C2H6TeI2 (C2/c, no. 15) / r2SCAN+rVV10 / m_e* 0.32 m_0
RhCa2K3O6 (C2/m, no. 12) / r2SCAN / m_e* 7.40 m_0